Computed values

formula, symmetry, theory, remark, heat of formation [eV/atom]
HgGa4As4S, R3m, r2SCAN+D3(BJ), -, -0.43
Ag1 Cu5, R32, r2SCAN meta-GGA, -, 0.09
SrB2SiS6, P1, HSE06 hybrid DFT, doubtful: it includes the strain energy of another functional's geometry, -0.94
Cu1 Rh2 Sc1, P4/mmm, DFT (PBEsol), -, -0.52
BaLuO2Cl, P4mm, DFT (PBEsol), -, -3.03
Cd1 Mg2 Te6 Zn3, P3m1, r2SCAN meta-GGA, -, -0.48
Cu1 N1 Sc1 Y2, P4/mmm, HSE06 hybrid DFT, doubtful: it includes the strain energy of another functional's geometry, -0.82
Te1 Zr3, P4/mmm, MS0, -, 0.21
Al1 Cu1 Ni1 Sc1, F-43m, mBEEF, -, -0.55
Nb1 Ta2 W3, P4/mmm, AM05, doubtful: it includes the strain energy of another functional's geometry, -0.08
Mo2 N1 Ta1, Cmmm, r2SCAN+rVV10, -, -0.33
ordered Zn0.75Hg0.25S0.25Se0.5Te0.25, Pmm2, PET-OMAD-S (machine-learned potential), -, -0.50